DFT results

crystal	symmetry	case	theory	result
Bi<sub>4</sub>AuNi	C2/c	-	r2SCAN+rVV10	ρλ product along the least favorable axis 21.6 ×10⁻¹⁶ Ω m²
Nb<sub>3</sub>In<sub>2</sub>Se<sub>4</sub>S<sub>2</sub>	P-6m2	-	r2SCAN+rVV10	mean interband ε″ (800–2500 nm) 13
IrMgLaO<sub>6</sub>	P312	193Ir Mössbauer parameters	r2SCAN meta-GGA	Ir Mössbauer isomer shift with respect to iridium metal 1.65 mm/s
BaMgS<sub>2</sub>O<sub>8</sub>	R-3	-	r2SCAN meta-GGA	shear modulus μ 37.4 GPa; E 92.4 GPa; Poisson's ratio ν 0.23; density 3.85 g/cm3; bulk modulus B 56.2 GPa; A^U 0.90
InCuSiSe<sub>4</sub>	I-4	-	r2SCAN+rVV10	electron effective mass in the ab plane 0.17 m_0; electron effective mass along c 0.41 m_0
WFeB2	Pnma	-	r2SCAN meta-GGA	Fermi-level density of states g(E<sub>F</sub>) in the presence of SOC 0.39 per eV per atom; cohesive energy E<sub>c</sub> including the spin-orbit interaction 6.38 eV/atom
Nb<sub>8</sub>FeMn<sub>3</sub>O<sub>24</sub>	P2	-	r2SCAN+U	band-gap shift per unit pressure -34.2 meV/GPa; calculated V(dE_g/dV) 5.09 eV; calculated a<sub>V</sub> (lowest direct gap) 5.20 eV; d ln μ/d ln V of the magnetic moment μ 0.10; bulk modulus B 149 GPa
LiK<sub>2</sub>BP<sub>2</sub>O<sub>8</sub>	P2<sub>1</sub>/c	-	r2SCAN+SOC	SOC-induced valence-band spin splitting 0.00 meV; spin-splitting parameter α of the valence band 0.00 eV Å; conduction-band spin splitting 0.00 meV; coefficient α of the linear-in-k spin splitting in the conduction band 0.00 eV Å